DFT results

PW6B95-D3(BJ)//ωB97X-D3(BJ) run on gas-phase reaction HfCp2Cl2 + Si(NH2)3 → HfCp2Cl + SiCl(NH2)3, second reactant: a molecular model of a K centre, which is a threefold Si with an unpaired electron; surface modeled: silicon nitride (remark: not checked against measurements; strong spin-orbit coupling is left out) finished: ΔH of reaction at 298 K = -39.1 kJ mol⁻¹
ωB97M(2)//PBE0-D3(BJ) run on gas-phase reaction Al(CH3CH(CH2)CH3)I2 → AlI2 + CH3CH(CH2)CH3 (remark: not checked against measurements) finished: molar reaction enthalpy at 298 K = 325.8 kJ mol⁻¹
PBE0-D3(BJ)//ωB97X-D3(BJ) run on gas-phase reaction Al(CH3CH(CH3)O)(CH3)2 + cyclo[NHSiH2NHSiH2] → Al(NHSiH2NHSiH2CH3)(CH3CH(CH3)O)(CH3), second reactant: a molecular model of a silazane ring of two Si; surface modeled: silicon nitride (remark: not checked against measurements; the new group bends back onto the metal, which a surface may not allow; a structure keeps a stray imaginary mode) finished: ΔH of reaction at 298 K = -169.2 kJ mol⁻¹
CCSD(T)//PBE0-D3(BJ) run on gas-phase reaction Mo(C6H6)(CO)3 → Mo(CO)3 + C6H6 (remark: not checked against measurements) finished: molar reaction enthalpy at 298 K = 277.7 kJ mol⁻¹
PBE0-D3(BJ)//ωB97X-D3(BJ) run on gas-phase reaction HCl + SiH(OSiH3)3 → H2 + SiCl(OSiH3)3, second reactant: a molecular model of a hydride; surface modeled: silica (remark: not checked against measurements) finished: ΔH of reaction at 298 K = -91.4 kJ mol⁻¹
CCSD(T)//ωB97X-D3(BJ) run on gas-phase addition reaction of MoOCl3 with H2O giving Mo(OH)2Cl3 (remark: not checked against measurements) finished: ΔH of reaction at 298 K = 21.3 kJ mol⁻¹
ωB97M(2)//PBE0-D3(BJ) run on the gas-phase reaction CH3CCC(CH3)O → CH3C(O)CCCH2 + H (remark: not checked against measurements) finished: molar reaction enthalpy at 298 K = 382.0 kJ mol⁻¹
ωB97M-V//PBE0-D3(BJ) run on gas-phase reaction Ag(Me-amd) + H2O → Ag(OH) + HMe-amd, Me-amd: N,N'-dimethylacetamidinato (remark: not checked against measurements) finished: enthalpy change of the reaction at 298 K = 48.2 kJ mol⁻¹, ΔG_rxn at 298 K and 1 bar = 43 kJ mol⁻¹, ΔG_rxn at 500 K and 1 bar = 39 kJ mol⁻¹, ΔG_rxn at 700 K and 1 bar = 35 kJ mol⁻¹
r2SCAN-D4//PBE0-D3(BJ) run on gas-phase reaction SiH4 + H2S → SiH3(SH) + H2 (remark: not checked against measurements) finished: enthalpy change of the reaction at 298 K = -41.3 kJ mol⁻¹
CCSD(T)//PBE0-D3(BJ) run on the gas-phase reaction B(OiPr)3 + HF → BF(OiPr)2 + iPrOH (remark: not checked against measurements) finished: enthalpy change of the reaction at 298 K = -6.8 kJ mol⁻¹
ωB97M-V//PBE0-D3(BJ) run on the gas-phase reaction Ta(OEt)5 + H2 → TaH(OEt)4 + EtOH (remark: not checked against measurements) finished: enthalpy change of the reaction at 298 K = 122.2 kJ mol⁻¹, ΔG_rxn at 298 K and 1 bar = 104 kJ mol⁻¹, ΔG_rxn at 500 K and 1 bar = 91 kJ mol⁻¹, ΔG_rxn at 700 K and 1 bar = 79 kJ mol⁻¹
PW6B95-D3(BJ)//ωB97X-D3(BJ) run on homogeneous gas reaction BBr3 + SiH2 → BBr2SiH2Br (bond insertion) finished: ΔH of reaction at 298 K = -243.8 kJ mol⁻¹
RPBE//PBE0-D3(BJ) run on gas-phase reaction SiH3N(CH3)2 → HN(CH3)2 + SiH2 (remark: not checked against measurements) finished: molar reaction enthalpy at 298 K = 242.1 kJ mol⁻¹
PBE0-D3(BJ)//ωB97X-D3(BJ) run on the gas-phase oxidative addition Ir(acac)(CO)2 + CH4 → IrH(acac)(CH3)(CO)2, acac: acetylacetonate (remark: the same calculation in ωB97M-V missed its lab check on transition metals' reaction enthalpies; a species has a lower, rearranged form) finished: ΔH of reaction at 298 K = 59.0 kJ mol⁻¹
r2SCAN-D4//PBE0-D3(BJ) run on gas-phase reaction MoOCl → MoO + Cl finished: molar reaction enthalpy at 298 K = 464.5 kJ mol⁻¹
ωB97M(2)//PBE0-D3(BJ) run on gas-phase reaction CH3OH → CH3 + OH finished: molar reaction enthalpy at 298 K = 386.8 kJ mol⁻¹